Computed values

crystal & symmetry & case & method & result & experiment \\
\hline
SnBr$_{2}$ (stannous bromide) & #136 & - & TASK & calculated E$_{g}$ 2.4 eV & SnBr2 (Pnma): band gap = 3.4 eV \\
Pt2Al3 & P-3m1 & +2.25% shear strain between [0001] and [1-100] & r2SCAN & N(E) within ~0.2 eV of E$_{F}$ 0.165 states/eV per atom; strain-induced change in total energy 2.167 meV atom⁻¹; shear stress σ$_{s}$ 1.972 GPa & - \\
Ag$_{3}$CrF$_{7}$ & #8 & - & HSE06 & maximum spin magnetic moment on a single atom 1.847 Bohr magnetons & - \\
MoAg & Pmma & - & PBEsol & N(E) within ~0.2 eV of E$_{F}$ 0.819 states/eV per atom; mean carrier speed at the Fermi energy 3.854 10⁵ m/s & - \\